compound & symmetry & theory & formation energy relative to the convex hull [meV per atom] & cohesive energy [eV/atom] & crystallographic density D_x [g cm⁻³] \\
\hline
CsNaSe₃ & #36 & r2SCAN+rVV10 & 25 & 2.89 & 4.20 \\